DFT results

With r2SCAN, we obtain for tetragonal Sc3NbCo4 (I4/mmm) a compression modulus of 125 GPa.
With r²SCAN+U, we obtain for monoclinic FeSnWO6 (C2/c) a compression modulus of 194 GPa.
With r2SCAN, we obtain for monoclinic Y3Ni19B10 (C2/m) a compression modulus of 218 GPa.
With r2SCAN, we obtain for BaSnO3 (Pnma) a compression modulus of 62 GPa. In the lab, BaSnO3 (cubic, Pm-3m) shows a bulk modulus of 146 GPa (ceramic).
With r²SCAN+U+rVV10, we obtain for tetragonal Cs2FeCl4 (I4/mmm) a compression modulus of 23 GPa.
With r2SCAN, we obtain for orthorhombic La3SiO2N3 (Fmm2) a compression modulus of 143 GPa.
With r²SCAN+rVV10, we obtain for triclinic Cd2CP2O6Cl2·5H2O (P-1) a compression modulus of 29 GPa.
Calculations on monoclinic ZrO(SO4) (C2/c) with r2SCAN yield a compression modulus of 58 GPa.